DFT-PBE gives GaAl4As5 (R3m) a calculated band gap of 1.12 eV. HSE06@PBE predicts that SnHfSiGeO8 (Imm2) has a calculated smallest valence-to-conduction band gap at the same k-point of 3.800 eV.